{"formula": "ordered SnS0.25Se0.25Te0.5", "sg": "No. 6", "xc": "rev-vdW-DF2", "average bond length from Sn to its 3 closest atoms [angstrom]": 2.874}
{"formula": "BiSbSe2Te", "case": "sheet, two layers, parallel, Se over Te", "xc": "PBE+D3(BJ)", "length of lattice vector a [angstrom]": 4.155, "average nearest-neighbor distance ⟨dNN⟩ [angstrom]": 2.903, "geometric thickness (center to center of the outermost atoms) [angstrom]": 16.86, "vertical separation of the two layer centers [angstrom]": 9.639}
{"formula": "Ru3ZrC", "sg": "No. 221", "xc": "SevenNet-0 (machine-learned potential)", "formation enthalpy [eV atom⁻¹]": -0.3}
{"formula": "ordered K0.5Li0.5Cl0.5I0.5", "sg": "No. 160", "xc": "PW91", "calculated E_gap [eV]": 3.7}